Within RPBE//r²SCAN+rVV10, the reaction OH(surface) + HCl(g) → Cl(surface) + H2O(g) on amorphous HfO$_2$ with an initial OH coverage of 6.7 nm⁻², after substitution of 3.3 OH/nm² by Cl (surface unit cell of 1.20 nm²) (remark: not checked against measurements; a rebuilt layer, which a real surface needn't reach; one patch of a glass that a learned potential made) is found to have an average ΔE of reaction over the coverage range from zero to the present coverage of -0.36 eV and a mean reaction energy between 1.7 nm⁻² and this coverage of -0.21 eV.